Calculated properties

At the PBE0 level, LiMnPO4 [Cmcm] shows a band gap by PBE0 of 6.16 eV. At the PBE0 level, Rb2AgInCl6 double perovskite [Fm-3m] shows a band gap by PBE0 of 3.03 eV. According to PBE0, Fe4CoNiO8 [C2/m] has a band gap by PBE0 of 3.02 eV. According to PBE0, TlTeO3F3 [R3] has a band gap by PBE0 of 3.12 eV. At the PBE0 level, scacchite (MnCl2) [R-3m] shows a band gap by PBE0 of 5.39 eV. According to PBE0, AlCaH5 [C2/c] has a band gap by PBE0 of 4.83 eV. At the PBE0 level, Li2B4O7 [C2] shows a band gap by PBE0 of 7.60 eV. Measurements on Li2B4O7 (I41cd) find an optical gap of 7.3 eV (absorption edge). At the PBE0 level, MnHPO4·H2O [Ama2] shows a band gap by PBE0 of 5.89 eV. According to PBE0, NaCoMoO5H [Cc] has a band gap by PBE0 of 4.41 eV. At the PBE0 level, MoCoCl5 [P-1] shows a band gap by PBE0 of 3.77 eV. At the PBE0 level, Ca2H13B3 [P1] shows a band gap by PBE0 of 4.69 eV.